Compound; Method; Remark; Result
hexagonal Zr2N2S (0001) with a hexagonal LaCu2 (0001) overlayer; r2SCAN+rVV10; this method failed a lab check: work of separation; separation work 1.58 J/m²
F-43m CdTe(110) on I-42d AgInTe2(110); r2SCAN+rVV10 with dielectric-dependent hybrid r2SCAN band edges; not checked against measurements; "valence band step from AgInTe2 to CdTe -0.37 eV; conduction band step from AgInTe2 to CdTe 0.32 eV"
AlN (000-1) contacted by ZrPt3; r2SCAN with HSE06 band edges; this method failed its lab check; "Φ_Bn 2.34 eV; Φ_Bp 3.27 eV"
CaxPb1−xZrO3 (x = 0.5)/SrZrxSn1−xO3 (x = 0.75) interface, (001) orientation, at the in-plane lattice constant of Ca0.5Pb0.5ZrO3; a dielectric-dependent hybrid + SOC; this method failed a lab check: barrier for electrons; conduction band step from Ca0.5Pb0.5ZrO3 to SrZr0.75Sn0.25O3 0.431 eV
Ta3Fe/a-SiO2 stack; DFT-r2SCAN; a learned potential made the glass; "effective work function (EWF) 3.977 eV; work function of the metal surface exposed by separating the interface 3.843 eV"
Co2Si on AlGaSb2(110); DFT-r2SCAN; -; γ_int 1.19 J/m²
GaN (000-1) contacted by Pt2Ga3; r2SCAN with HSE06 band edges; this method failed its lab check; "Φ_Bn 1.02 eV; Φ_Bp 2.13 eV"
AlAs1−xPx (x = 0.125)/GaAs1−xSbx (x = 0.1875) interface, (110) orientation, at the in-plane lattice constant of GaAs; HSE06 + SOC; -; "conduction band step from AlAs0.875P0.125 to GaAs0.8125Sb0.1875 0.004 eV; valence band step from GaAs0.8125Sb0.1875 to AlAs0.875P0.125 -0.949 eV; calculated band gap of AlAs0.875P0.125 1.987 eV; calculated band gap of GaAs0.8125Sb0.1875 1.042 eV"